{"formula": "Ni12In2AlGa", "sg": "#139", "case": "-1.6% isotropic strain within the (001) plane", "xc": "PET-OMat-S (machine-learned potential)", "E(ε) − E(0) [meV atom⁻¹]": 3.508, "average in-plane stress (σ_xx + σ_yy)/2 (tensile > 0) [GPa]": -3.003}
{"formula": "gallium phosphide (GaP)", "sg": "#166", "case": "strained +4.5% in shear between [11-20] and [1-100]", "xc": "DFT-LDA", "E(ε) − E(0) [meV atom⁻¹]": 7.188, "shear stress [GPa]": 2.584}
{"formula": "Zr3AlC", "sg": "#221", "case": "-1% isotropic strain within the (001) plane", "xc": "PET-OMat-S (machine-learned potential)", "E(ε) − E(0) [meV atom⁻¹]": 3.278, "average in-plane stress (σ_xx + σ_yy)/2 (tensile > 0) [GPa]": -2.869}
{"formula": "NiPt3Si8", "sg": "#221", "case": "+2.4% (110) biaxial strain, out-of-plane dimension fixed", "xc": "r2SCAN meta-GGA", "remark": "doubtful", "E(ε) − E(0) [meV atom⁻¹]": 17.43}
{"formula": "La4N2O3", "sg": "C2/m", "case": "+0.8% biaxial strain in the (001) plane", "xc": "DFT (PBEsol)", "E(ε) − E(0) [meV atom⁻¹]": 1.004, "average in-plane stress (σ_xx + σ_yy)/2 (tensile > 0) [GPa]": 1.110}
{"formula": "chalcopyrite zinc germanium phosphide", "case": "uniaxial strain ε = +1% along [110]", "xc": "r2SCAN meta-GGA", "E(ε) − E(0) [meV atom⁻¹]": 0.831, "uniaxial normal stress (compression negative) [GPa]": 1.375}
{"formula": "WTeO6", "sg": "#191", "case": "+1.2% isotropic strain within the (11-20) plane", "xc": "PET-OMat-S (machine-learned potential)", "E(ε) − E(0) [meV atom⁻¹]": 5.177, "average in-plane stress (σ_xx + σ_yy)/2 (tensile > 0) [GPa]": 4.426}
{"formula": "CuAgGeS3", "sg": "#8", "case": "-2.25% isotropic strain within the (001) plane", "xc": "DFT (PBEsol)", "E(ε) − E(0) [meV atom⁻¹]": 5.573, "average in-plane stress (σ_xx + σ_yy)/2 (tensile > 0) [GPa]": -1.964}
{"formula": "Li7NbO6", "sg": "#146", "case": "-1% isotropic strain within the (11-20) plane", "xc": "DFT-LDA", "E(ε) − E(0) [meV atom⁻¹]": 0.963, "average in-plane stress (σ_xx + σ_yy)/2 (tensile > 0) [GPa]": -1.801}
{"formula": "Mn2GeSe4", "sg": "#121", "case": "uniaxial strain ε = -2.4% along [001]", "xc": "MACE-MPA-0 (machine-learned potential)", "E(ε) − E(0) [meV atom⁻¹]": 0.673, "uniaxial normal stress (compression negative) [GPa]": -0.312}
{"formula": "D023 MnPd3", "case": "+2% (100) biaxial strain, out-of-plane dimension fixed", "xc": "CHGNet 0.3.0 (machine-learned potential)", "E(ε) − E(0) [meV atom⁻¹]": 10.32, "average in-plane stress (σ_xx + σ_yy)/2 (tensile > 0) [GPa]": 5.283}
{"formula": "Sr2Rh2GeSi", "sg": "#99", "case": "-1% isotropic strain within the (001) plane", "xc": "PET-OMat-S (machine-learned potential)", "E(ε) − E(0) [meV atom⁻¹]": 1.920, "average in-plane stress (σ_xx + σ_yy)/2 (tensile > 0) [GPa]": -1.224}
{"formula": "AuAg2Sn4", "sg": "#12", "case": "-3% isotropic strain within the (001) plane", "xc": "PET-OMat-S (machine-learned potential)", "E(ε) − E(0) [meV atom⁻¹]": 7.305, "average in-plane stress (σ_xx + σ_yy)/2 (tensile > 0) [GPa]": -1.517}
{"formula": "U2OsC2", "sg": "I4/mmm", "case": "+3.6% biaxial strain in the (001) plane, other dimensions held", "xc": "r2SCAN meta-GGA", "remark": "doubtful", "E(ε) − E(0) [meV atom⁻¹]": 48.14, "average in-plane stress (σ_xx + σ_yy)/2 (tensile > 0) [GPa]": 12.47}
{"formula": "Pd2B", "sg": "#58", "case": "+1.5% isotropic strain within the (001) plane", "xc": "SevenNet-l3i5 (machine-learned potential)", "E(ε) − E(0) [meV atom⁻¹]": 3.032, "average in-plane stress (σ_xx + σ_yy)/2 (tensile > 0) [GPa]": 2.464}
{"formula": "In2PAs", "sg": "#6", "case": "+1.6% isotropic strain within the (001) plane", "xc": "GFN1-xTB (tight binding)", "E(ε) − E(0) [meV atom⁻¹]": 4.076, "average in-plane stress (σ_xx + σ_yy)/2 (tensile > 0) [GPa]": 1.513}
{"formula": "Y2ScAlO6", "sg": "#148", "case": "uniaxial strain ε = -1.6% along [0001]", "xc": "SevenNet-l3i5 (machine-learned potential)", "E(ε) − E(0) [meV atom⁻¹]": 2.028, "uniaxial normal stress (compression negative) [GPa]": -3.504}
{"formula": "Ba2TiSnO6", "sg": "#123", "case": "uniaxial strain ε = +1.5% along [001]", "xc": "DFT (PBEsol)", "E(ε) − E(0) [meV atom⁻¹]": 2.101, "uniaxial normal stress (compression negative) [GPa]": 3.536}
{"formula": "Ga2S2Te", "sg": "#109", "case": "uniaxial strain ε = -0.5% along [100]", "xc": "HSE06 hybrid DFT", "remark": "doubtful: the cell may not be fully relaxed", "E(ε) − E(0) [meV atom⁻¹]": 0.169, "uniaxial normal stress (compression negative) [GPa]": -0.345}
{"formula": "wurtzite indium nitride", "sg": "#186", "case": "strained +1.5% in shear between [11-20] and [1-100]", "xc": "r2SCAN+D3(BJ)", "E(ε) − E(0) [meV atom⁻¹]": 0.609, "shear stress [GPa]": 0.840}
{"formula": "4H-silver", "sg": "#194", "case": "strained +1.5% in shear between [1-100] and [11-20]", "xc": "GFN1-xTB (tight binding)", "E(ε) − E(0) [meV atom⁻¹]": 0.435, "shear stress [GPa]": 0.451}
{"formula": "Rb2GeBr2I2", "sg": "#139", "case": "+2% (001) biaxial strain, out-of-plane dimension fixed", "xc": "PET-OMat-S (machine-learned potential)", "E(ε) − E(0) [meV atom⁻¹]": 3.781, "average in-plane stress (σ_xx + σ_yy)/2 (tensile > 0) [GPa]": 0.689}
{"formula": "InGaPAs", "sg": "Pmm2", "case": "+1.6% biaxial strain in the (001) plane, other dimensions held", "xc": "DFT (PBEsol)", "E(ε) − E(0) [meV atom⁻¹]": 5.324, "average in-plane stress (σ_xx + σ_yy)/2 (tensile > 0) [GPa]": 2.240}
{"formula": "AcCd2BiO6", "sg": "#146", "case": "-3.6% (0001) biaxial strain, out-of-plane dimension fixed", "xc": "DFT (PBEsol)", "E(ε) − E(0) [meV atom⁻¹]": 42.64, "average in-plane stress (σ_xx + σ_yy)/2 (tensile > 0) [GPa]": -13.08}